r2SCAN predicts that rhombohedral Al1 Au1 Br4 (R-3m, #166) (remark: doubtful: it includes the strain energy of another functional's geometry) has a heat of formation of -0.47 eV atom⁻¹.

PBEsol gives orthorhombic ordered Cd0.5Mg0.5S0.5Se0.5 (Pmm2, #25) a heat of formation of -0.95 eV atom⁻¹.

MACE-MPA-0 (machine-learned potential) predicts that trigonal Be1 Cd1 S1 Se1 (P3m1, #156) has a heat of formation of -0.58 eV atom⁻¹.

PET-OMat-S (machine-learned potential) gives tetragonal Fe1 Mn1 Ni1 Pt1 (P4mm, #99) a heat of formation of -0.14 eV atom⁻¹.

PBEsol predicts that orthorhombic Nb1 Ti3 (Amm2, #38) (remark: doubtful: it includes the strain energy of another functional's geometry) has a heat of formation of 0.06 eV atom⁻¹.

PBE+U gives orthorhombic Cr1 Cs1 F6 Mg1 (Imma, #74) a heat of formation of -3.39 eV atom⁻¹.

PBE predicts that monoclinic Ge1 Ni1 Pt3 Si3 (Pm, #6) has a heat of formation of -0.57 eV atom⁻¹.

PBEsol predicts that tetragonal Fe1 Mn1 Ti2 (P4/mmm, #123) has a heat of formation of -0.38 eV atom⁻¹.

r2SCAN gives SnSi2 (Fm-3m) a heat of formation of 0.90 eV atom⁻¹.

r2SCAN predicts that hexagonal GeTe (germanium(II) telluride) (P6_3/mmc, #194) has a heat of formation of 0.06 eV atom⁻¹. In the lab, GeTe (R3m) shows a formation enthalpy of -7.8 kcal/mol (298 K).

PET-OMat-S (machine-learned potential) gives hexagonal ordered W0.8Mo0.2N (P-6m2, #187) a heat of formation of -0.25 eV atom⁻¹.

LDA predicts that monoclinic ordered HfS0.75Se0.75Te0.5 (Pm, #6) (remark: doubtful: it includes the strain energy of another functional's geometry) has a heat of formation of -1.32 eV atom⁻¹.

SevenNet-l3i5 (machine-learned potential) predicts that monoclinic ordered Sn0.5Ge0.25Si0.25O2 (C2/m, #12) has a heat of formation of -1.79 eV atom⁻¹.

rev-vdW-DF2 gives Sn5C4Ge (R3m) a heat of formation of 0.76 eV atom⁻¹.

PBE predicts that rhombohedral As1 B1 Ga1 Sb1 (R3m, #160) (remark: doubtful: it includes the strain energy of another functional's geometry) has a heat of formation of 0.23 eV atom⁻¹.

LDA predicts that MoW2GeSi5 (Cm) (remark: doubtful: it includes the strain energy of another functional's geometry) has a heat of formation of -0.40 eV atom⁻¹.